crystal  case  method  remark  result
wurtzite GaN in which Ca replaces 12.5% of the cations and 4.17% of the N sites are left vacant for charge compensation  σ = 0, Ga42Ca6N46 SQS (one configuration), lowest path found for P reversal of 48 f.u., no constraint on the path  HSE06 on r2SCAN+rVV10 geometries  not checked against measurements  barrier height for polarization switching 66.8 meV per formula unit
AlN (wurtzite), Zn content 16.7% and Ti content 16.7% of cation sites  σ = 0, Al32Zn8Ti8N48 SQS (one configuration), lowest path found for P reversal of 48 f.u., no constraint on the path  DFT (r2SCAN)  not checked against measurements  barrier height for polarization switching 83.6 meV per formula unit
polar Pca2₁ phase of HfO2 with 6.25 cat.% La and compensating vacancies on 1.56% of O sites  σ = 0, Hf30La2O63 SQS (one configuration), lowest path found for P reversal of 32 f.u., no constraint on the path  DFT (PBEsol)  not checked against measurements  barrier height for polarization switching 44.7 meV per formula unit
polar Pca2₁ phase of Hf0.5Zr0.5O2 with 6.25 cat.% La and compensating vacancies on 1.56% of O sites  (111)-oriented film at 0% epitaxial strain, biaxial, one Hf15Zr15La2O63 special quasirandom structure, uniform switching through the t-phase  DFT-LDA  not checked against measurements; the tetragonal structure is distorted  barrier height for polarization switching 53.3 meV per formula unit; energy offset of the reversed-polarization state from the starting state, without dopant migration 40.4 meV per formula unit; spontaneous polarization P_s (half the switched charge along c) 49.5 μC/cm²
polar Pca2₁ phase of ZrO2 with 6.25 cat.% Sm and compensating vacancies on 1.56% of O sites  zero stress, single Zr30Sm2O63 SQS cell, homogeneous polarization switching with polar and spacer layers interchanged  r2SCAN+rVV10  not checked against measurements  barrier height for polarization switching 33.4 meV per formula unit; energy offset of the reversed-polarization state from the starting state, without dopant migration 19.8 meV per formula unit; spontaneous polarization P_s (half the switched charge along c) 46.7 μC/cm²
polar orthorhombic (Pca21) HfO2 with Sc on 18.8% of the cation sites and compensating vacancies on 4.69% of the O sites  stress-free, one quasi-random Hf26Sc6O61 cell, lowest unconstrained path found for polarization reversal in 32 formula units  r2SCAN+rVV10  not checked against measurements; the polar phase is strongly distorted; a more distorted form of the stress-free polar phase is lower  barrier height for polarization switching 46.9 meV per formula unit
polar orthorhombic (Pca21) ZrO2 with Sc on 6.25% of the cation sites and F on 3.12% of the anion sites  zero stress, one Zr30Sc2O62F2 SQS supercell, coherent switching path through the t-phase  HSE06 on r2SCAN+rVV10 geometries  not checked against measurements  barrier height for polarization switching 46.2 meV per formula unit
polar Pca2₁ phase of ZrO2 with 3.12 cat.% Mg and compensating vacancies on 1.56% of O sites  (001) film, in-plane biaxial strain +1%, a single quasi-random Zr31MgO63 configuration, best (lowest) unconstrained path found for reversing P in 32 f.u.  HSE06 on r2SCAN+rVV10 geometries  not checked against measurements; the path passes a structure below both polar states; its saddle is one of uniform reversal  barrier height for polarization switching 18.3 meV per formula unit
silicon-doped Hf0.5Zr0.5O2 in the polar Pca2_1 phase, Si on 6.25% of cation sites  (111)-oriented film at 0% epitaxial strain, biaxial, one Hf15Zr15Si2O64 special quasirandom structure, uniform switching through the t-phase  DFT (r2SCAN)  not checked against measurements; the tetragonal structure is distorted  barrier height for polarization switching 20.3 meV per formula unit; energy offset of the reversed-polarization state from the starting state, without dopant migration 8.4 meV per formula unit; spontaneous polarization P_s (half the switched charge along c) 41.9 μC/cm²
Ge-doped wurtzite AlN with Ge on 18.8% of cation sites and charge-compensating vacancies on 6.25% of cation sites  σ = 0, Al36Ge9N48 SQS (one configuration), lowest path found for P reversal of 48 f.u., no constraint on the path  HSE06 on r2SCAN+rVV10 geometries  not checked against measurements  barrier height for polarization switching 67.1 meV per formula unit
polar Pca2₁ phase of Hf0.5Zr0.5O2 with 6.25 cat.% Al and compensating vacancies on 1.56% of O sites  σ = 0, Hf15Zr15Al2O63 SQS (one configuration), lowest path found for P reversal of 32 f.u., no constraint on the path  DFT-LDA  not checked against measurements  barrier height for polarization switching 31.4 meV per formula unit
polar orthorhombic (Pca21) Hf0.5Zr0.5O2 with Ge on 6.25% of the cation sites  (001) film at -3% biaxial strain, one quasi-random Hf15Zr15Ge2O64 cell, uniform polarization reversal with the polar and spacer layers swapping roles  DFT-LDA  not checked against measurements  barrier height for polarization switching 50.6 meV per formula unit; energy offset of the reversed-polarization state from the starting state, without dopant migration 1.7 meV per formula unit; spontaneous polarization P_s (half the switched charge along c) 58.8 μC/cm²
titanium-doped HfO2 in the polar Pca2_1 phase, Ti on 3.12% of cation sites  zero stress, one Hf31TiO64 SQS supercell, coherent switching path through the t-phase  HSE06 on r2SCAN+rVV10 geometries  not checked against measurements  barrier height for polarization switching 70.5 meV per formula unit
wurtzite-structure GaN with 8.33% of its cation sites occupied by In  zero stress, one Ga44In4N48 SQS supercell, coherent switching path through the planar layered-hexagonal structure  r2SCAN+rVV10  not checked against measurements  barrier height for polarization switching 472.6 meV per formula unit; energy offset of the reversed-polarization state from the starting state, without dopant migration 0.0 meV per formula unit; spontaneous polarization P_s (half the switched charge along c) 131.4 μC/cm²
Hf0.25Zr0.75O2 (Pca2₁)  σ = 0, Zr24Hf8O64 SQS (one configuration), lowest path found for P reversal of 32 f.u., no constraint on the path  DFT (r2SCAN)  not checked against measurements; its saddle is one of uniform reversal  barrier height for polarization switching 50.1 meV per formula unit
polar orthorhombic (Pca21) Hf0.5Zr0.5O2 with Ti on 6.25% of the cation sites  (111) film at -1% biaxial strain, one quasi-random Hf15Zr15Ti2O64 cell, lowest unconstrained path found for polarization reversal in 32 formula units  HSE06 on r2SCAN+rVV10 geometries  not checked against measurements  barrier height for polarization switching 39.2 meV per formula unit